Q: What does AM05 give for Ag2InAsS4 (Ama2, no. 40) (remark: doubtful: it includes the strain energy of another functional's geometry)?
A: The heat of formation is -0.2 eV/atom.

Task: estimate the DFT (r2SCAN) result for BaAl2PbO6 (R-3, no. 148).
Answer: heat of formation -2.6 eV/atom